Y2Zn12Ga5 [R-3m, No. 166] | r2SCAN | per-atom electron population of the occupied Y(4d) states 2.8 | E_F-referenced center of mass of the occupied Y 4d partial DOS -2.63 eV | per-atom electron population of the occupied Zn(3d) states 10 | E_F-referenced center of mass of the occupied Zn 3d partial DOS -8.14 eV | per-atom electron population of the occupied Ga(4s) states 1.3 | E_F-referenced center of mass of the occupied Ga 4s partial DOS -7.07 eV
FrBr2 [I4/mmm, No. 139] | r2SCAN + SOC | valence-band spin splitting 0.00 meV | valence-band spin-splitting strength α_v 0.00 eV Å | spin-splitting energy ΔE (CB) 0.00 meV | spin-splitting coefficient α for conduction electrons 0.00 eV Å
Cs2RbEuCl6 [R-3m] | r2SCAN+rVV10 | mean atomic volume 38 Å^3/atom
C28H18Br4CuF2N2O2 [C2, No. 5] | r2SCAN+rVV10 | ΔH_f -0.1 eV/atom
BaTa2N4 [Cc] | r2SCAN | b-axis electron effective mass 1.3 mₑ | m_n* at 21° to the bc-plane normal 1.8 mₑ | electron mass 21° off the c-axis 3.6 mₑ
CaGe3Se4 [Pm, No. 6] | r2SCAN | mean atomic volume 25 Å^3/atom
BeHCl [Cmc21] | r2SCAN+rVV10 | per-atom electron population of the occupied H(1s) states 1.1 | centroid of the occupied H 1s PDOS (E_VBM = 0) -2.60 eV | per-atom electron population of the occupied Cl(3p) states 5.3 | centroid of the occupied Cl 3p PDOS (E_VBM = 0) -2.00 eV
Cs2SrCdSb2 [Pmc21, No. 26] | r2SCAN+rVV10 | bulk modulus 22.9 GPa
ordered Hf0.75Zr0.25S2 [R-3m, No. 166] | r2SCAN+rVV10 | average Bader volume of Hf 12.0 Å3 | average Bader volume of Zr 12.2 Å3 | average Bader volume of S 28.5 Å3
Sr2Ir7In12 [P-6, No. 174] | r2SCAN | ΔH_f -0.3 eV/atom
La2RhIrP2O2 [P-4m2, No. 115] | r2SCAN | CIE 1976 lightness 65 | CIELAB red-green coordinate a* -9 | colour coordinate b* 0.00 | chroma (C*_ab) 9
CsTlSiTeSe2 [C2/m, No. 12] | r2SCAN+rVV10 | ΔH_f -0.8 eV/atom
Ca3MgRh8 [R3m] | r2SCAN | ΔH_f -0.4 eV/atom
Ca4GeN4 [P21/c, No. 14] | r2SCAN | average Bader volume of Ca 13.2 Å3 | average Bader volume of Ge 9.8 Å3 | average Bader volume of N 18.9 Å3
Pd2Pt2Cu5 [P-1, No. 2] | r2SCAN | ΔH_f -0.1 eV/atom
La2NiTe [R-3m] | r2SCAN+rVV10 | Fermi-level density of states 0.38 per eV per atom
Ca2TiSnSi2O10 [P-1] | HSE06 | computed smallest valence-to-conduction band separation at the same k-point 5.06 eV | computed energy gap including spin-orbit interaction 5.05 eV | computed lowest direct energy gap with spin–orbit effects 5.06 eV
Nb3V8In [P3m1, No. 156] | r2SCAN | resistivity–mean free path product along the worst axis 32.0 ×10⁻¹⁶ Ω m²
NbZnGa [Amm2, No. 38] | r2SCAN | Nb 4d partial density of states at the Fermi level per eV per Nb atom 0.51 | Zn 3d partial density of states at the Fermi level per eV per Zn atom 0.011 | Ga 4s partial density of states at the Fermi level per eV per Ga atom 0.007 | Ga 4p partial density of states at the Fermi level per eV per Ga atom 0.091
Sr2Ag5In5 [Pmmm, No. 47] | r2SCAN | d_NN(Ag–Ag) 2.87 Å | distance between the nearest silver and indium atoms 2.88 Å | distance between the nearest strontium and silver atoms 3.43 Å
Na2BiAsSe4 [P2/m] | r2SCAN+rVV10 | b-axis electron effective mass 0.12 mₑ | electron effective mass along a 0.15 mₑ | m_e* (⊥ ab) 0.80 mₑ
Y2NiAs [Amm2, No. 38] | r2SCAN | Fermi-level density of states 0.53 per eV per atom
RbLiNpTe3 [Cmcm, No. 63] | r2SCAN+rVV10 | electron effective mass along a 2.0 mₑ | b-axis electron effective mass 17 mₑ
BaCu2In [R-3m] | r2SCAN (remark: metallic, and in good metals electrons carry most of the heat) | electronic contribution to the thermal conductivity (WF law, PBEsol, 300 K) 27 W/(m K) | K/μ 2.44 | compressional wave velocity 3.48 km/s | transverse acoustic velocity 1.79 km/s | average speed of sound 2.01 km/s | Debye temperature 204 K | glass limit of κ_lat 0.46 W/(m K)